Calculated properties

1. TiReSe4 (space group P-6m2): PBE+D3(BJ) lattice constant a 3.397 Å, lattice constant c 12.17 Å, density 7.511 g/cm³, mean distance to the nearest neighbour 2.534 Å, shortest distance from Re to its first shell of neighbours 2.523 Å, longest distance from Re to its first shell of neighbours 2.523 Å